Computed values

compound & system & theory & remark & result \\
\hline
NH3 bound to hydroxylated bixbyite-phase Y2O3(111), areal density of bridging OH 3.1/nm² & 0.52 intact molecules per nm² & r²SCAN+rVV10 & a bond of the surface opens & Bader charge on the adsorbate (net, positive for electron loss) 0.00 e; adsorbate-induced shift of the vacuum level -0.15 eV \\
octafluorocyclobutane adsorbed on a free monolayer of MoS2 & 0.72 intact molecules per nm² & r²SCAN+rVV10 & - & Bader charge on the adsorbate (net, positive for electron loss) -0.03 e; adsorbate-induced shift of the vacuum level -0.03 eV \\
MeSO3H adsorbed on Ru(0001), with a quarter layer of O in hcp hollows (2×2) & 0.99 intact molecules per nm² & r²SCAN+rVV10 & at best metastable, as a reacted form is lower in r2SCAN+rVV10 & Bader charge on the adsorbate (net, positive for electron loss) 0.01 e; change in surface work function due to the adsorbate -0.08 eV \\
surface-bound CH2N on aluminum-terminated RuAl(100) & - & rev-vdW-DF2 & - & Bader charge on the adsorbate (net) -1.00 e; change in work function due to adsorption of one adsorbate per 1.07 nm² -0.16 eV; maximum harmonic vibrational wavenumber of the adsorbate 2984 cm-1 \\
SiMe3F adsorbed on fluorinated monoclinic HfO2(-111), with 18.3 F per nm² & 0.76 intact molecules per nm² & r²SCAN+rVV10 & the surface is metastable, as it has a lower form; a bond of the surface opens & Bader charge on the adsorbate (net, positive for electron loss) 0.08 e; adsorbate-induced shift of the vacuum level -0.82 eV \\
GaEt3 adsorbed on amorphous SiO2 with 4.1 OH per nm² & coverage 0.69 per nm², intact & r²SCAN+rVV10 & one small patch, and a learned potential made the glass; the surface is metastable, as it has a lower form & Bader charge on the adsorbate (net, positive for electron loss) -0.01 e; adsorbate-induced shift of the vacuum level 0.38 eV \\
AlCl3 adsorbed on bare anatase TiO2(001) & coverage 0.78 per nm², intact & r²SCAN+rVV10 & partly dissociated, with a bond stretched by over 18%; the real surface's reconstruction is left out; a bond of the surface opens & Bader charge on the adsorbate (net, positive for electron loss) 0.38 e; adsorbate-induced shift of the vacuum level 1.30 eV \\
Ti(OiPr)4 adsorbed on fluorinated β-Ga2O3(010), with 2.9 terminal F and 8.7 bridging F per nm² & 0.49 intact molecules per nm² & r²SCAN+rVV10 & the surface is metastable, as it has a lower form & Bader charge on the adsorbate (net, positive for electron loss) 0.27 e; adsorbate-induced shift of the vacuum level -1.33 eV \\